Calculated properties

ωB97M-V/SMD//B3LYP-D4 with no outer waters gives [CrO2Cl2(H2O)2](aq) (distorted Oh, singlet) → [CrO2Cl2(H2O)](aq) (TBP, singlet) (H₂O(l) used to balance the equation) (remark: not checked against measurements) a standard free energy change ΔG° at 25 °C of -3.3 kJ mol⁻¹.

r2SCAN-D4/SMD//B3LYP-D4 with no outer waters predicts that the aqueous conversion of [Zn(CHO2)(H2O)5]⁺ (octahedral, singlet, ligand bound by 1 carboxyl O) to [Zn(CHO2)(H2O)4]⁺ (octahedral, singlet, ligand bound by 2 carboxyl O) (balanced by liquid water; ligand, in any protonation state: formate) (remark: not checked against measurements) has a standard free energy change ΔG° at 25 °C of 7.0 kJ mol⁻¹.

PBE0-D3(BJ)/SMD//B3LYP-D4 with no outer waters predicts that the aqueous conversion of [In(NH3)2(H2O)4]³⁺ (octahedral, singlet) to [In(NH3)2(H2O)5]³⁺ (pentagonal bipyramidal, singlet) (H₂O(l) used to balance the equation) (remark: not checked against measurements) has a standard free energy change ΔG° at 25 °C of 15.2 kJ mol⁻¹.

ωB97M-V/SMD//B3LYP-D4 with no outer waters predicts that the aqueous conversion of [LaF3(OH)(H2O)3]⁻ (distorted capped trigonal prismatic, singlet) to [LaF3(OH)]⁻ (tetrahedral, singlet) (H₂O(l) used to balance the equation) (remark: not checked against measurements) has a standard free energy change ΔG° at 25 °C of -19.4 kJ mol⁻¹.